Calculated properties

formula  space group  system  functional  remark  result  measured
Fr4RbBr5 (1 0 0)  Immm, No. 71  5.1 Å film  DFT (PBEsol)  -  electron affinity 1.58 eV  -
InGaAl2O6  R3m, No. 160  -  RS-DDH  -  calculated widest gap near the Fermi level 5.056 eV; calculated gap between filled and empty levels 5.056 eV  -
SrVZnF6  P312, No. 149  neutral vanadium interstitial, 27-atom cell, from the pure elements  SOGGA  doubtful: it includes the strain energy of another functional's geometry  formation energy 3.08 eV  -
TaN  I41md, No. 109  -  DD-RSH-CAM+SOC  doubtful: the k-points may have missed a band edge, or a crossing of bands  calculated widest gap near the Fermi level 0.719 eV; calculated gap between filled and empty levels 0.719 eV  TaN (ε, hexagonal, P-62m): band gap 0 eV (a metal, no gap)
BiSO (1 0 0)  I4/mmm, No. 139  7.8 Å film  r2SCAN meta-GGA  -  mean distance to the nearest neighbour 2.104 Å; distance between the film's outermost nuclei 5.902 Å; shortest distance between two atoms 2.064 Å  -
Sb2OSSe  C2/m, No. 12  two-dimensional (2D) nanosheet, 2 layers  HSE06+D3  -  calculated band gap 2.18 eV  -
InAlSb2  Pm, No. 6  Sn(In) (site 3 of 3), 1 in 12  r2SCAN meta-GGA  doubtful  substitution energy 1.07 eV  -
BaIr2  P4332, No. 212  Va(Ir)^{×}, 24-atom cell  r2SCAN meta-GGA  doubtful: the cell's symmetry or starting geometry may have kept it from a lower structure  mean outward shift of the defect site's first shell of neighbours -0.678 Å; largest shift of a host atom 0.685 Å  -
Rh2Cu5 (1 1 0)  C2/c, No. 15  8.3 Å film  DFT-LDA  -  work function 4.94 eV  -
ZrTi2Fe3  P4/mmm  -  EAM (force field)  -  elastic constant C44 88.91 GPa; Poisson's ratio (Hill average) 0.328; longitudinal speed of sound in a polycrystal 5.612 km/s; transverse speed of sound in a polycrystal 2.840 km/s; elastic Debye temperature 388.2 K  -
Ta5Ru  P4/mmm  (110) surface, 4.5 Å film  r2SCAN meta-GGA  -  surface energy 2.74 J/m2  -
Ca3Ag4Al7  P-1, No. 2  Va(Al)^{×} (10-fold site), 28-atom cell, from the pure elements  SevenNet-0 (machine-learned potential)  -  formation energy 1.04 eV  -
Cu2Al2S3Se  C2, No. 5  Co(Cu), 1 in 8  HSE06 hybrid DFT  -  calculated widest gap near the Fermi level 1.986 eV; calculated gap between filled and empty levels 1.986 eV; net spin moment of the cell 2 μB; largest spin moment on one atom 1.862 μB  -
Pb6S5Te  P-3m1, No. 164  Sb(S) (site 2 of 3), 1 in 15  SOGGA  doubtful: the moment doesn't fit the electron count, so bands are partly filled on this k-mesh  net spin moment of the cell 0.757 μB; largest spin moment on one atom 0.080 μB  -
KZn4P3 (11-20)  R-3m, No. 166  6.0 Å film  r2SCAN+rVV10  -  ionization potential 4.45 eV  -
CuAgB2F10  P4, No. 75  -  HSE06 hybrid DFT  doubtful: the k-mesh, or the interpolation on it, may be too coarse  magnetic moment 0.06 μB/atom  -
Ti5MoCu2  I4/mmm, No. 139  Va(Ti)^{×} (next to 2 Cu, 4 Mo and 8 Ti), 32-atom cell  r2SCAN meta-GGA  -  mean outward shift of the defect site's first shell of neighbours -0.060 Å; largest shift of a host atom 0.124 Å  -
YSc2S3  P-3m1  neutral Y vacancy, 24-atom cell, from the pure elements  PET-OMat-S (machine-learned potential)  -  formation energy 0.93 eV  -
OsCl4  Cmmm, No. 65  Va(Cl)^{×} (1-fold site), 30-atom cell, Os-rich  r2SCAN+D3(BJ)  -  formation energy 1.56 eV  -
PtTe2  P63mc  sheet, 1 layer  SG4  doubtful: it includes the strain energy of another functional's geometry  formation energy -0.32 eV/atom  -
TiSiC2 (1 0 0)  P-4m2, No. 115  11.1 Å film  DFT (PBEsol)  -  calculated band gap 0.40 eV  -
V8AlGe2 (0 0 1)  C2/m, No. 12  5.6 Å film  r2SCAN meta-GGA  -  density of states within about 0.2 eV of the Fermi level 1.133 states/eV per atom  -
MgZnSn2As4  I-4, No. 82  In(Mg), 1 in 5  DFT-LDA  doubtful: it includes the strain energy of another functional's geometry  substitution energy 1.00 eV  -
Ag2GeSTe2 (0 1 0)  Cmc21, No. 36  3.6 Å film  HSE06 hybrid DFT  -  surface energy 0.14 J/m2  -
Zr2ZnIn (1 1 0)  P4/mmm, No. 123  6.4 Å film  HSE06 hybrid DFT  doubtful: it includes the strain energy of another functional's geometry  surface energy 1.49 J/m2  -
InGa4P5 (1 0 0)  I-4m2, No. 119  3.9 Å film  HSE06 hybrid DFT  -  electron affinity 3.40 eV  -
VSn2NbS8  P2/m, No. 10  -  r2SCAN+D3(BJ)  -  lattice constant a 6.133 Å; lattice constant b 3.534 Å; lattice constant c 11.68 Å  -
tetragonal Pt2Si  -  Re(Pt), 1 in 16  r2SCAN+SOC  -  density of states within about 0.4 eV of the Fermi level 0.255 states/eV per atom  -
wurtzite BP  -  Ni(B), 1 in 36  r2SCAN meta-GGA  doubtful: the moment doesn't fit the electron count, so bands are partly filled on this k-mesh  calculated widest gap near the Fermi level 0.228 eV; calculated gap between filled and empty levels 0.000 eV  undoped BP (F-43m): band gap 2.1 eV (indirect)
CaLaPd5P2  P4/mmm, No. 123  Y(La), 1 in 4  DFT (PBEsol)  -  substitution energy 0.04 eV  -
Mg7ZnO8  Cm, No. 8  Va(O)^{×} (site 7 of 8), 32-atom cell  HISS  -  calculated widest gap near the Fermi level 2.535 eV; calculated gap between filled and empty levels 2.535 eV  -
LiAl3In2S4Se4  P-4  -  SCAN+rVV10  doubtful: it includes the strain energy of another functional's geometry  formation energy -1.02 eV/atom  -